compound & symmetry & functional & reflectance at 450 nm [%] & reflectance at 550 nm [%] & reflectance at 633 nm [%] & reflectance at 650 nm [%] \\
\hline
hexagonal Zr₅Sn₃ & P6₃/mcm & r2SCAN & 45 & 52 & 53 & 53 \\
La2CuZn3Ge4 & P-4m2 & r2SCAN & 58 & 56 & 58 & 59 \\
hexagonal La₂Ni₂GeP & P-6m2 & r2SCAN & 41 & 43 & 44 & 43 \\
rhombohedral Ir₃Cu & R-3m & r2SCAN & 68 & 76 & 78 & 78 \\
cubic Cu₃TiTe₄ & P-43m & r2SCAN+rVV10 & 33 & 42 & 39 & 37 \\
trigonal Y₃Se₂S & P-3m1 & r2SCAN & 25 & 62 & 77 & 79 \\
tetragonal SrLaMg₂Rh & P4/mmm & r2SCAN & 41 & 47 & 43 & 43 \\
La3Y2Au3 & Immm & r2SCAN & 58 & 59 & 55 & 55 \\